First-principles data

We ran r2SCAN meta-GGA on CrPd$_2$Pt$_9$ (space group #123) and found that its Fermi-level DOS including spin-orbit effects is 1.46 per eV per atom.
When Ti$_6$WSn (space group #38) is calculated with r2SCAN meta-GGA, the Fermi-level DOS including spin-orbit effects is 0.89 per eV per atom.
We ran r2SCAN meta-GGA on Sc$_5$RhPt$_2$ (space group #55) and found that its Fermi-level DOS including spin-orbit effects is 0.69 per eV per atom and its spin-orbit-corrected cohesive energy E$_{coh}$ is 5.43 eV atom⁻¹.
We ran r2SCAN meta-GGA on Hf$_2$ZrFe$_2$Pd$_2$As$_4$ (space group #6) and found that its Fermi-level DOS including spin-orbit effects is 0.18 per eV per atom.
We ran r2SCAN meta-GGA on Pd$_6$Au$_5$Al (space group #65) and found that its Fermi-level DOS including spin-orbit effects is 0.30 per eV per atom.
We ran r2SCAN+rVV10 on antiperovskite Nd3PbN and found that its Fermi-level DOS including spin-orbit effects is 0.56 per eV per atom.
We ran r2SCAN+rVV10 on Hg2ReF6 (space group Cmmm) and found that its Fermi-level DOS including spin-orbit effects is 0.15 per eV per atom.
We ran r2SCAN meta-GGA on Fe$_2$Ni$_3$Ir$_5$ (space group #12) and found that its Fermi-level DOS including spin-orbit effects is 0.77 per eV per atom and its spin-orbit-corrected cohesive energy E$_{coh}$ is 5.56 eV atom⁻¹.